Calculated properties

formula & symmetry & functional & result \\
\hline
MgGeS2 & No. 166 & DFT (r2SCAN) & bulk modulus 74 GPa \\
(100) Ba3HgSnSe2S2F4 surface & No. 20 & DFT (r2SCAN) & IP 6.12 eV \\
MoGaAl & No. 38 & r2SCAN+rVV10 & shear modulus 112 GPa; Young's modulus of elasticity 273 GPa \\
(0001) LiLuO2 surface & No. 166 & DFT (r2SCAN) & IP 4.16 eV \\